compound, space group, case, functional, remark, result
bare monoclinic HfO2(001), -, "surface Hf atom (bonded to 6 O, and to F of the adsorbate; 1.2 Å below the adsorbate-free surface's top heavy atom) beside intact adsorbed BF3, coverage 0.95 per nm²", PBEsol ΔSCF on r2SCAN+rVV10 geometries, "its lab check passed, but had no case like this; the surface is metastable, as it has a lower form; partly dissociated, with a bond stretched by over 18%; its calibration, in a metal, may not carry over; at best metastable, as a reacted form is lower; a bond of the surface opens; less sure for a transition metal in a compound", "Hf 4f7/2 binding energy (referenced to the vacuum level of the adsorbate-free surface, calibrated to one measured line) 21.93 eV"
α-quartz SiO2, P3221, "Hf on Si's site next to interstitial F, net spin 0 μB at charge +1 and 1 μB at charge 0, in a metastable form at charge +1", r²SCAN, the same atoms are lower as another defect; one vibration describes it poorly; one charge would lose its carrier to a band; from an extrapolated curve; such values missed their lab check, "S (q = +1, from the q = 0 geometry) 24"
low-density non-crystalline InGaZnO4 (mass density 5.53 g/cm³), -, "O atom (bonded to 2 Ga and 1 Zn; 3.62 Å from the defect) at interstitial H (charge +1; as a hydroxyl; nearest metals Ga at 2.3 Å, Zn at 2.4 Å, Zn at 2.5 Å, Zn at 2.5 Å and Ga at 2.9 Å)", r²SCAN, such values missed their lab check; a learned potential made the glass, ¹⁷O quadrupole coupling C_Q (eQV_zz/h) 5.15 MHz; asymmetry parameter η of the electric field gradient tensor 0.10
amorphous ternary oxide containing indium and gallium in a mole ratio of 2 to 1, -, "O atom (bonded to 4 In; 2.81 Å from the defect) at interstitial H (charge +1; as a hydroxyl; nearest metals In at 2.5 Å, In at 2.6 Å, Ga at 2.6 Å, In at 3.0 Å and In at 3.3 Å)", HSE06 on r2SCAN geometries, such values missed their lab check; a learned potential made the glass, ¹⁷O quadrupole coupling C_Q (eQV_zz/h) 2.49 MHz